Simulation summary

* Si₂Ge-back-bonded Ge dangling bond near the interface of SiO2 with strain-free Si0.75Ge0.25(001), 1.4 Å into the Si0.75Ge0.25 from interface 1, total charge 0, reaction: Ge• + H2 → Ge-H + H: r²SCAN+rVV10 + transition-state theory with a kT/h prefactor (remark: one path at one site in one model; the released atom ends up bonded, not free; the same calculation in HSE06 missed its lab check) decadic logarithm of the ZPVE-corrected rate constant of the reverse reaction in s⁻¹ at 125 °C 4.2, decadic logarithm of the ZPVE-corrected rate constant of the reverse reaction in s⁻¹ at 400 °C 8.0